First-principles data

Ba2Pt3AuGe4 (P-4m2); DFT (r2SCAN); EFG tensor eigenvalue Vzz for Au 9.89 ×10²¹ V/m²; gold electric field gradient (EFG) asymmetry parameter 0.00
Sr2RhIr3Ge4 (P-4m2); DFT (r2SCAN); EFG tensor eigenvalue Vzz for Rh 1.87 ×10²¹ V/m²